{"compound": "Zn4S3Te", "space_group": "R3m, no. 160", "system": "-3% uniaxial strain along [0001]", "method": "hybrid DFT (HSE06)", "mean transverse strain [%]": 0.753}
{"compound": "W2CrSe4Te2", "space_group": "P3m1", "system": "-1.2% uniaxial strain along [0001]", "method": "r2SCAN+rVV10", "remark": "not the ground state; doubtful", "mean transverse strain [%]": 0.054}
{"compound": "Mo2LaSi2C", "space_group": "P4/mmm, no. 123", "system": "+0.8% uniaxial strain along [110]", "method": "DFT (r2SCAN)", "mean transverse strain [%]": -0.224}
{"compound": "InAlO2", "space_group": "I4mm, no. 107", "system": "+1% uniaxial strain along [110]", "method": "DFT (r2SCAN)", "mean transverse strain [%]": -0.159}
{"compound": "chalcopyrite CuBS2", "system": "+1% uniaxial strain along [110]", "method": "DFT (r2SCAN)", "mean transverse strain [%]": -0.251}
{"compound": "Ga2TiMg", "space_group": "P4/mmm, no. 123", "system": "+0.8% uniaxial strain along [001]", "method": "DFT (r2SCAN)", "mean transverse strain [%]": -0.196}
{"compound": "GaS", "space_group": "R-3m, no. 166", "system": "-1.5% uniaxial strain along [0001]", "method": "r2SCAN+D3(BJ)", "mean transverse strain [%]": 0.122}
{"compound": "2H-SiC", "space_group": "P63mc, no. 186", "system": "-1.5% uniaxial strain along [0001]", "method": "DFT (r2SCAN)", "mean transverse strain [%]": 0.121}
{"compound": "tetragonal SnO", "system": "-3% uniaxial strain along [110]", "method": "r2SCAN+D3(BJ)", "mean transverse strain [%]": 0.551}
{"compound": "1T-SnSe2", "space_group": "P-3m1, no. 164", "system": "+3% uniaxial strain along [11-20]", "method": "r2SCAN+D3(BJ)", "mean transverse strain [%]": -0.910}
{"compound": "scheelite-type MoCaO4", "system": "+2% uniaxial strain along [001]", "method": "DFT (r2SCAN)", "mean transverse strain [%]": -0.445}
{"compound": "Pt5W", "space_group": "P-62m, no. 189", "system": "+3% uniaxial strain along [1-100]", "method": "DFT (r2SCAN)", "mean transverse strain [%]": -1.031}
{"compound": "2H-SnS2", "system": "+2.4% uniaxial strain along [11-20]", "method": "r2SCAN+D3(BJ)", "mean transverse strain [%]": -0.657}
{"compound": "MnCr3Hf2", "space_group": "R-3m, no. 166", "system": "+1.2% uniaxial strain along [11-20]", "method": "DFT (r2SCAN)", "mean transverse strain [%]": -0.388}
{"compound": "AlYN2", "space_group": "P3m1, no. 156", "system": "+1.5% uniaxial strain along [1-100]", "method": "DFT (r2SCAN)", "mean transverse strain [%]": -0.469}
{"compound": "In2La4CaSrN2", "space_group": "I4/mmm, no. 139", "system": "+1.2% uniaxial strain along [110]", "method": "DFT (r2SCAN)", "mean transverse strain [%]": -0.293}